DFT results

crystal	case	functional	remark	result
bare Ru(0001)	ordered monolayer of the alcohol C18H38O (R-OH → RO* + ½ H2, R = octadecyl), 3.97 molecules per nm², 1 per cell	BEEF-vdW on rev-vdW-DF2 geometries	this kind of calculation missed its lab check; such changes were mostly too negative	change in work function after coating (Δφ) -1.78 eV
bare Ta(110) substrate	ordered monolayer of the phosphonic acid C12H27O3P (R-PO(OH)2 → RPO3H* + ½ H2, R = dodecyl), Γ = 3.72 molecules nm⁻², 2/cell	optB88-vdW on rev-vdW-DF2 geometries	this kind of calculation missed its lab check; such changes were mostly too negative; noisy by about 0.05 eV	change in work function after coating (Δφ) -2.69 eV
4H-SiC(0001), with one OH on each top Si atom	ordered monolayer of the silanetriol C8H20O3Si (O-H* + R-Si(OH)3 → O-Si(OH)2R* + H2O, R = octyl), Γ = 4.88 molecules nm⁻², 2/cell	optB88-vdW on rev-vdW-DF2 geometries	this kind of calculation missed its lab check; on the hexagonally stacked one of this polytype's two terraces; such changes were mostly too negative; the silanes aren't cross-linked	ΔWF upon coating (vacuum-level offset, band bending not included) 0.30 eV
bare W(110) substrate	ordered monolayer of the phosphonic acid C6H7O3P (R-PO(OH)2 → RPO3H* + ½ H2, R = phenyl), Γ = 3.54 molecules nm⁻², 1/cell	r2SCAN+rVV10 on rev-vdW-DF2 geometries	this kind of calculation missed its lab check; such changes were mostly too negative	change in work function after coating (Δφ) -2.44 eV
clean monoclinic WO3(001)	ordered monolayer of the carboxylic acid C9H18O2 (R-COOH → RCOO* + H*, R = octyl, H* on a surface anion), Γ = 3.69 molecules nm⁻², 2/cell	BEEF-vdW on rev-vdW-DF2 geometries	this kind of calculation missed its lab check; such changes were mostly too negative; protons moved, so the layer isn't quite the equation's product	ΔWF upon coating (vacuum-level offset, band bending not included) -1.88 eV
2×1 reconstruction of Si(100) with one H at each end of every dimer	ordered monolayer of the alkene C14H12 (Si-H* + R-CH=CH2 → Si-CH2CH2R*, R = biphenyl-4-yl), Γ = 3.38 molecules nm⁻², 2/cell	BEEF-vdW on rev-vdW-DF2 geometries	this kind of calculation missed its lab check; such changes were mostly too negative	ΔWF upon coating (vacuum-level offset, band bending not included) -0.56 eV
bare Mo(110) substrate	ordered monolayer of the phosphonic acid C4H11O3P (R-PO(OH)2 → RPO3* + H2, R = butyl), Γ = 3.58 molecules nm⁻², 1/cell	rev-vdW-DF2	this kind of calculation missed its lab check; such changes were mostly too negative	change in work function after coating (Δφ) -1.88 eV
bare TiN(100) surface	ordered monolayer of the amine C18H39N (R-NH2 → RNH2*, R = octadecyl), Γ = 3.2 molecules nm⁻², 2/cell	rev-vdW-DF2	this kind of calculation missed its lab check; such changes were mostly too negative	change in work function after coating (Δφ) -1.61 eV